Calculated properties

1. PbGe2Si5 [Pmm2], ε_[001] = +2.4%, uniaxial: r2SCAN mean atomic volume 23 Å^3/atom
2. Ta3Ni [Pm-3n]: AM05 mean atomic volume 16 Å^3/atom